Ti4PdBi (C2/m) by r2SCAN => N_3d(E_F) of Ti in states/(eV·Ti atom) 1.07, N_4d(E_F) of Pd in states/(eV·Pd atom) 0.34, N_6s(E_F) of Bi in states/(eV·Bi atom) 0.023, N_6p(E_F) of Bi in states/(eV·Bi atom) 0.10
Ti4Ga5Sn (P4/m, No. 83) by r2SCAN => occupation n_5s per Sn atom 1.2, tin 5s band centre (filled states only, Fermi level at zero) -8.36 eV, occupation n_5p per Sn atom 2.9, tin 5p band centre (filled states only, Fermi level at zero) -3.78 eV
C15H15NO (P21) by r²SCAN+rVV10 shifted to the HSE06 gap => refractive index extrapolated to infinite wavelength 1.74, high-frequency relative permittivity 3.02, refractive index at a wavelength of 589 nm 1.77, zero-frequency electronic birefringence Δn(0) 0.057, birefringence at 589 nm 0.065, Abbe number V_d 27
Ta2PdSe7 (C2/m, No. 12) by r²SCAN+rVV10 => worst-axis ρ_0λ 570 ×10⁻¹⁶ Ω m²
AgCuHg2F8 (P-1, No. 2) by r²SCAN shifted to the HSE06 gap => index of refraction at 35° to the b-axis for a wavelength of 589 nm 1.70, refractive index for 589 nm light polarised at an angle of 39° to the a-axis 1.90, refractive index n for 589 nm light polarised at 10° to the c axis 2.02
Ba3Cu2RuO9 (C2/m) by r²SCAN+U => shortest Ru–O bond length 1.87 angstrom, shortest Cu–O bond length 1.92 angstrom, shortest Ba–O bond length 2.73 angstrom
Zr3Pd2 (P4/mbm, No. 127) by r2SCAN => occupation n_4d per Zr atom 3.0, zirconium 4d band centre (filled states only, Fermi level at zero) -1.86 eV, occupation n_4d per Pd atom 9.1, palladium 4d band centre (filled states only, Fermi level at zero) -3.95 eV
La2Rh2Ir3B4 (Fmmm, No. 69) by r2SCAN => average imaginary part of the interband relative permittivity (800–2500 nm) 20
Nb8Au (I4/mmm, No. 139) by r2SCAN => reflectivity (450 nm) 56 %, reflectivity (550 nm) 61 %, reflectivity (633 nm) 65 %, reflectivity (650 nm) 66 %
face-centered cubic elemental thallium by r2SCAN => color coordinate L* 89, CIE a* 4, CIELAB b* -2, CIELAB chroma 5
Ag2Cr2AsS6 (C2/m, No. 12) by r2SCAN => E above hull 38 meV atom⁻¹, E_coh per atom 3.57 eV/atom, density 4.32 g/cm³
Hf3RhN (Cmcm, No. 63) by r2SCAN => mean Bader effective charge Q_B of Hf 1.45 e, mean Bader effective charge Q_B of Rh -2.35 e, mean Bader effective charge Q_B of N -1.99 e
Ba4CoI2O12 (R-3m, No. 166) by r2SCAN => mean Bader effective charge Q_B of Ba 1.63 e, mean Bader effective charge Q_B of Co 1.45 e, mean Bader effective charge Q_B of I 3.56 e, mean Bader effective charge Q_B of O -1.26 e
Ti4TaMo (C2/m, No. 12) by r2SCAN => plasma frequency 3.14 eV, rms Fermi velocity ⟨v_F²⟩^(1/2) 2.31 ×10⁵ m/s, electrical resistivity times electron MFP 13.0 ×10⁻¹⁶ Ω m², minimum unscreened plasma frequency 2.96 eV, ħω_p (max) 3.33 eV, product of resistivity and electron mean free path along the most favourable axis 11.2 ×10⁻¹⁶ Ω m²
MoRh6Sn (P4/mmm, No. 123) by r2SCAN => volume per atom 14.6 Å3/atom
La4InTe2Se (P2/m, No. 10) by r²SCAN+rVV10 => principal EFG component V_zz at the In site 6.30 ×10²¹ V/m², asymmetry parameter η of the In EFG tensor 0.21, absolute value of the nuclear quadrupole coupling constant of indium 118 MHz, highest nuclear quadrupole resonance frequency of indium 19.5 MHz, principal EFG component V_zz at the Se site -2.39 ×10²¹ V/m², asymmetry parameter η of the Se EFG tensor 0.43